When an In atom (bonded to 4 O; to 5 O without the defect; 1.93 Å from the defect) at an O vacancy (charge 0; the missing O was bonded to 3 In and 1 Zn; nearest metals In at 1.7 Å, In at 1.9 Å, Zn at 2.2 Å, In at 2.7 Å and In at 3.5 Å) in amorphous In-Ga-Zn oxide (In:Ga:Zn = 5:1:3) is calculated with r2SCAN (remark: such values missed their lab check, which had only other elements; a learned potential made the glass), the ¹¹⁵In quadrupole coupling C_Q (eQV_zz/h) is 213 MHz and the EFG asymmetry parameter η is 0.67.

We ran HSE06 on r2SCAN geometries on an In atom (bonded to 6 O; 2.67 Å from the defect) at interstitial H (charge -1; as a hydroxyl; nearest metals In at 2.5 Å, In at 2.7 Å, Ga at 2.8 Å, In at 2.8 Å and In at 2.9 Å) in amorphous InGaZnO_x (In/Ga/Zn molar ratio 2/2/1) (remark: such values missed their lab check, which had only other elements; a learned potential made the glass; metals trap two of the electrons, and in HSE06 such forms are almost never as stable as charge +1) and found that its ¹¹⁵In quadrupole coupling C_Q (eQV_zz/h) is 103 MHz.

We ran LAK on r2SCAN geometries on an In atom (bonded to 6 O; to 5 O without the defect; 3.78 Å from the defect) at an O vacancy (charge +2; the missing O was bonded to 2 In, 1 Ga and 1 Zn; nearest metals Zn at 2.1 Å, In at 2.4 Å, Ga at 2.5 Å, In at 2.7 Å and Zn at 3.3 Å) in amorphous InGaZnO_x (In/Ga/Zn molar ratio 3/1/1) (remark: such values missed their lab check, which had only other elements; a learned potential made the glass; includes a lasting rearrangement of the glass) and found that its ¹¹⁵In quadrupole coupling C_Q (eQV_zz/h) is 99 MHz.

We ran LAK on r2SCAN geometries on an In atom (bonded to 5 O; 3.70 Å from the defect) at an O vacancy holding one H (charge +1; as H on metal; the missing O was bonded to 3 In; nearest metals In at 2.2 Å, In at 2.2 Å, In at 3.0 Å, Zn at 3.2 Å and In at 3.7 Å) in amorphous InGaZnO4 of low density (4.75 g/cm³) (remark: such values missed their lab check, which had only other elements; a learned potential made the glass) and found that its ¹¹⁵In quadrupole coupling C_Q (eQV_zz/h) is 258 MHz.

When an In atom (bonded to 5 O; 3.04 Å from the defect) at an O vacancy holding one H (charge -1; as H on metal; the missing O was bonded to 1 In and 2 Ga; nearest metals Ga at 1.8 Å, In at 2.1 Å, Ga at 2.7 Å, In at 3.2 Å and Zn at 3.3 Å) in amorphous In-Ga-Zn oxide (In:Ga:Zn = 2:1:1) is calculated with HSE06 on r2SCAN geometries (remark: such values missed their lab check, which had only other elements; a learned potential made the glass; it may ionize in a larger cell; metals trap two of the electrons, and in HSE06 such forms are almost never as stable as charge +1; includes a lasting rearrangement of the glass), the ¹¹⁵In quadrupole coupling C_Q (eQV_zz/h) is 241 MHz.

When an In atom (with a share of the trapped electrons; neighbours O at 2.12, 2.19, 2.21 and 2.30 Å; nearest metal In at 2.99 Å; 3.92 Å from the defect) at interstitial H (charge -1; as a hydroxyl; nearest metals In at 2.6 Å, In at 2.7 Å, In at 2.7 Å, In at 3.2 Å and In at 3.2 Å) in amorphous In2O3 is calculated with LAK on r2SCAN geometries (remark: such values missed their lab check, which had only other elements; a learned potential made the glass; it may ionize in a larger cell; metals trap two of the electrons, and in HSE06 such forms are almost never as stable as charge +1; includes a lasting rearrangement of the glass), the ¹¹⁵In quadrupole coupling C_Q (eQV_zz/h) is 159 MHz and the EFG asymmetry parameter η is 0.88.

We ran LAK on r2SCAN geometries on an In atom (bonded to 6 O; 3.41 Å from the defect) at interstitial H (charge -1; as a hydroxyl; nearest metals Zn at 2.3 Å, In at 2.5 Å, In at 2.8 Å, Zn at 2.8 Å and Ga at 3.1 Å) in amorphous InGaZnO_x (In/Ga/Zn molar ratio 1/1/2) (remark: such values missed their lab check, which had only other elements; a learned potential made the glass; it may ionize in a larger cell; metals trap two of the electrons, and in HSE06 such forms are almost never as stable as charge +1; includes a lasting rearrangement of the glass) and found that its ¹¹⁵In quadrupole coupling C_Q (eQV_zz/h) is 144 MHz.

When an In atom (bonded to 6 O; 3.31 Å from the defect) at an O vacancy (charge +2; the missing O was bonded to 4 In; nearest metals In at 2.4 Å, In at 2.4 Å, In at 2.5 Å, In at 2.7 Å and Zn at 3.0 Å) in amorphous ternary oxide containing indium and zinc in a mole ratio of 1 to 2 is calculated with r2SCAN (remark: such values missed their lab check, which had only other elements; a learned potential made the glass; the structure isn't a minimum in HSE06), the ¹¹⁵In quadrupole coupling C_Q (eQV_zz/h) is 159 MHz and the EFG asymmetry parameter η is 0.71.